DFT results

Formula & Symmetry & Theory & Bandwidth of hyperbolic dispersion [eV] & Mean imaginary part of the interband dielectric function from 800 to 2500 nm \\
\hline
SrLaCu3 & Cmcm & r²SCAN & 0.00 & 38 \\
tetragonal Er$_{5}$Tl$_{3}$ & I4/mcm & r²SCAN & 0.00 & 39 \\
rhombohedral Ca$_{2}$LaCu$_{9}$ & R-3m & r²SCAN & 0.00 & 51 \\
tetragonal Rh$_{3}$ZnIn$_{2}$ & P4/mmm & r²SCAN & 0.00 & 22 \\
Cu2SnP & Pmmn & r²SCAN & 0.00 & 58 \\
orthorhombic CaIrGe$_{2}$ & Cmcm & r²SCAN & 0.00 & 27 \\
LaPdAg2In4 & R-3m & r²SCAN & 0.00 & 31 \\
rhombohedral Ba$_{3}$Rh$_{7}$Zn$_{2}$ & R-3m & r²SCAN & 0.00 & 46 \\